Simulation summary

ZrPt2Au (I-4m2)
functional: r²SCAN
width of hyperbolic range: 0.00 eV
mean interband ε2 from 800 to 2500 nm: 6.5

AgAuGa2S4 (I-4)
functional: r²SCAN
hole mass (in the ab plane): 1.2 m_e
hole mass (along c): 0.56 m_e

Pt5Zn (C2/m)
functional: r²SCAN
interband ε2 (0.5 eV): 134
interband ε2 (0.75 eV): 74
interband ε2 (1 eV): 56
interband ε2 (1.25 eV): 44
interband ε2 (1.5 eV): 32
interband ε2 (2 eV): 20

Sc4PdInGa2 (R-3m)
functional: r²SCAN
mean Bader basin volume (Sc): 12.1 Å³
mean Bader basin volume (Pd): 27.2 Å³
mean Bader basin volume (In): 29.0 Å³
mean Bader basin volume (Ga): 25.7 Å³